First-principles data

(2×1)-reconstructed Si(100) surface with each dimer atom capped by a single H, band of the antisymmetric C-H stretch of CH3 bonded to C (2 modes per cell) at the reacting site after the step Si-H* + Si(nPr)(OMe)3 → Si-Si(nPr)(OMe)2* + MeOH, supercell cross-section 1.2 nm²
functional: r2SCAN+rVV10
remark: not checked against measurements; this method's intensities are noisy on Si and Ge, and weak ones by twofold or more; the product may have lower forms
infrared intensity (per cell, field normal to the surface): 19 km/mol

a-SiO2 (4.1 OH/nm²), band of the Si-O stretch of OH bonded to Si (mixed with the motion of the slab's own bonds; bend of OH bonded to Si; the lower in wavenumber of 2 such; 3 modes per cell) at the reacting site after the step O-H* + HfCl4 → O-HfCl3* + HCl, supercell cross-section 1.5 nm²
functional: GGA-PBEsol
remark: not checked against measurements; one small patch, and a learned potential made the glass; the product may have lower forms
infrared intensity (per cell, field normal to the surface): 58 km/mol